{"compound": "hydrogen transfer from adsorbed C₂H₅ to the Si-terminated HfSi(210) surface (b < c < a setting) to form adsorbed C₂H₄", "method": "optB88-vdW//rev-vdW-DF2", "remark": "not checked against measurements", "Δ_rE for separately adsorbed species [eV]": 0.14}
{"compound": "the reaction CH2CH(CH2)O* → CH2CHCH2* + O* on Ir(100)", "method": "rev-vdW-DF2", "remark": "not checked against measurements", "Δ_rE for separately adsorbed species [eV]": -0.24}
{"compound": "the reaction Rh(acac)(CO)2* → Rh(CO)2* + acac* on Rh(100)", "system": "acac: acetylacetonate", "method": "RPBE//rev-vdW-DF2", "remark": "this method puts whole depositions too far uphill", "Δ_rE for separately adsorbed species [eV]": -0.12}
{"compound": "otherwise adsorbate-free Ge(001)-(2×1)", "system": "reaction SnH2* → Sn* + H2(g) (elimination from an adsorbed fragment; the group's H leaves with one of its own H atoms) bridging the two atoms of one dimer (Ge and Ge), 2.56 nm² slab cell", "method": "r2SCAN+rVV10", "remark": "not checked against measurements; the surface rearranged as it relaxed", "reaction energy to the separated products [eV]": 0.01, "surface reaction energy excluding product desorption [eV]": -0.05, "desorption energy of the gaseous product [eV]": 0.07}